[r²SCAN] LiInMo2O8 (C2/c), at 300 K: lattice thermal conductivity = 3.7 W/(m K), isotopically pure lattice thermal conductivity = 3.7 W/(m K), lattice thermal conductivity in 100 nm grains = 3.0 W/(m K), lattice thermal diffusivity = 1.4 mm²/s, isochoric heat capacity = 2.69 MJ/(m³ K), heat capacity weighted anharmonic linewidth percent of frequency = 2.5
[r²SCAN] MgZrO3 (R-3): vibrational free energy (50 K) = 68 meV/atom, vibrational free energy (100 K) = 67 meV/atom, vibrational free energy (200 K) = 61 meV/atom, vibrational free energy (298 K) = 47 meV/atom, vibrational free energy (600 K) = -32 meV/atom, vibrational free energy (1000 K) = -192 meV/atom
[r²SCAN] AgO (I41/a): nearest neighbours (Ag–O) = 2.03 Å
[r2SCAN + SOC] YbPo (#225), electrons (remark: The undoped crystal's own electrons and holes change the coefficient by 10 μV/K or more up to 10²⁰ per cm³ at 300 K, up to 10²¹ at 600 K and up to 10²¹ at 900 K, and the second set's often at heavier doping and lower temperature too. Those values hang on the overlap, and on giving electrons and holes the same relaxation time. r2SCAN can close a real gap. HSE06 gives these bands a gap of 0.45 eV): Seebeck coefficient at 600 K (doping 1e+18 per cm³) = -76 μV/K, Seebeck coefficient at 600 K (doping 1e+19 per cm³) = -76 μV/K, Seebeck coefficient at 600 K (doping 1e+20 per cm³) = -75 μV/K, Seebeck coefficient at 600 K (doping 1e+21 per cm³) = -61 μV/K
[r2SCAN + SOC] HgZn2Te3 (#9) (remark: The undoped crystal's own electrons and holes change the coefficient by 10 μV/K or more up to 10¹⁸ per cm³ at 900 K, and the second set's often at heavier doping and lower temperature too. Those values hang on the gap, and on giving electrons and holes the same relaxation time. r2SCAN usually makes a gap too narrow. HSE06 gives these bands a gap of 1.14 eV): undoped Seebeck coefficient (best conducting, 600 K) = -428 μV/K, undoped Seebeck coefficient (best conducting, 900 K) = -280 μV/K, undoped Seebeck coefficient (second, 600 K) = -448 μV/K, undoped Seebeck coefficient (second, 900 K) = -292 μV/K, undoped Seebeck coefficient (third, 600 K) = -418 μV/K, undoped Seebeck coefficient (third, 900 K) = -267 μV/K
[r2SCAN+rVV10 and r2SCAN] AgMgInSe3 (#8): strongest infrared line = 301 cm-1, strongest infrared line's intensity = 239 km/mol, total infrared intensity = 1146 km/mol, highest polar longitudinal frequency = 323 cm-1
[r2SCAN+rVV10] LaAsTe (#62) (remark: may be too low, without LO-TO splitting): highest phonon frequency = 218 cm-1
[r²SCAN] Cu2Cr3SnS8 (#166): rms displacement along one axis at 0 K (Cu) = 0.047 Å, rms displacement along one axis at 0 K (Cr) = 0.042 Å, rms displacement along one axis at 0 K (Sn) = 0.037 Å, rms displacement along one axis at 0 K (S) = 0.048 Å
[r²SCAN] Pb3O4 (P42/mbc): electron Frohlich coupling = 1.53, electron polaron binding = 65 meV, electron polaron mass = 0.52 m_e, hole Frohlich coupling = 2.94, hole polaron binding = 127 meV, hole polaron mass = 2.7 m_e
[HSE06 + SOC] Zr2Pt2InSb (#122), electrons: Seebeck coefficient at 900 K (doping 1e+18 per cm³) = -671 μV/K, Seebeck coefficient at 900 K (doping 1e+19 per cm³) = -513 μV/K, Seebeck coefficient at 900 K (doping 1e+20 per cm³) = -316 μV/K, Seebeck coefficient at 900 K (doping 1e+21 per cm³) = -133 μV/K
[r2SCAN+U] CaCrP2O7 (#2), at a temperature of 300 K: lattice thermal conductivity within one 100 nm grain (a) = 2.8 W/(m K), lattice thermal conductivity within one 100 nm grain (b) = 3.9 W/(m K), lattice thermal conductivity within one 100 nm grain (c) = 2.2 W/(m K)
[r²SCAN] HfZr3O8 (I-42m): highest mode slope = 1.9 cm-1/GPa, highest mode Gruneisen parameter = 0.49, bulk modulus = 185 GPa
[r²SCAN] Ca3SiO (#74): electron Frohlich coupling = 0.267, electron polaron binding = 9.6 meV, electron polaron mass = 0.12 m_e, hole Frohlich coupling = 0.296, hole polaron binding = 11 meV, hole polaron mass = 0.14 m_e
[r²SCAN] Ta3O7F (#65): volume = 12.1 Å³/atom
[r²SCAN] SrZnAs2O7 (#14): strongest infrared line = 780 cm-1, strongest infrared line's intensity = 544 km/mol, total infrared intensity = 5587 km/mol, highest polar longitudinal frequency = 929 cm-1
[r2SCAN+rVV10 and r2SCAN] Cu2Al2Te3Se (#5) (remark: signs depend on the cell's orientation): piezoelectric strain coefficient (d34) = 0.5 pC/N, piezoelectric strain coefficient (d36) = -0.2 pC/N
[r2SCAN+rVV10] AgIn2AsS2 (#119), at a temperature of 300 K: lattice thermal conductivity within one 100 nm grain (a) = 1.5 W/(m K), lattice thermal conductivity within one 100 nm grain (b) = 1.5 W/(m K), lattice thermal conductivity within one 100 nm grain (c) = 0.46 W/(m K)
[r²SCAN] BaCaMgBi2 (#36): powder d = 29.2 pm/V, largest d with pump and harmonic polarised alike = 59.2 pm/V, Miller ratio = 0.032 pm/V
[r2SCAN and HSE06] Cs4K2CuSi2O8 (#136): static permittivity = 8.5
[r²SCAN] Na6PbO5 (I4mm): computed least direct gap = 1.76 eV, computed band gap with spin-orbit coupling = 1.78 eV
[r²SCAN] Mg2Si5N8 (Cc): largest longitudinal e = 0.37 C/m², largest longitudinal d = 1.4 pC/N, largest shear d = 2.2 pC/N, size of hydrostatic d = 1.0 pC/N, largest longitudinal g = 16.5 mV m/N, largest thickness coupling k2 = 0.5 %
[r²SCAN] LiBO2 (lithium metaborate) (#122): electronic permittivity = 2.81, ionic permittivity = 4.85, refractive index = 1.68, birefringence = 0.020, reflectance below the gap = 0.064, electronic polarisability = 2.56 Å³ per formula unit
[r²SCAN] CrB-type scandium monosilicide (#63): thermal pressure at 300 K (a) = 2.7 MPa/K, thermal pressure at 300 K (b) = 3.0 MPa/K, thermal pressure at 300 K (c) = 3.1 MPa/K
[r2SCAN + SOC] filled skutterudite CeFe4P12 (#204), holes (remark: The undoped crystal's own electrons and holes change the coefficient by 10 μV/K or more up to 10¹⁹ per cm³ at 600 K and up to 10²⁰ at 900 K, and the second set's often at heavier doping and lower temperature too. Those values hang on the gap, and on giving electrons and holes the same relaxation time. r2SCAN usually makes a gap too narrow): Seebeck coefficient at 600 K (doping 1e+18 per cm³) = 423 μV/K, Seebeck coefficient at 600 K (doping 1e+19 per cm³) = 381 μV/K, Seebeck coefficient at 600 K (doping 1e+20 per cm³) = 222 μV/K, Seebeck coefficient at 600 K (doping 1e+21 per cm³) = 69 μV/K